DFT results

According to PBEsol+SOC, lutetium manganese selenide (LuMn6Se8) [Fm-3m] (remark: not the ground state) has a density of states within about 0.4 eV of the Fermi energy of 0.904 states/eV per atom, a largest atomic spin magnetic moment of 3.890 μ_B and a magnitude of the largest atomic orbital magnetic moment of 0.063 μ_B.